DFT results

Calculations on GaN doped with calcium with VASP (PBE+U) yield a level above the valence edge of 0.6873 eV, a barrier to hole capture of 0.0365 eV, a log10 of the hole capture coefficient of -5.40 cm³/s and a luminescence energy of 2.15 eV.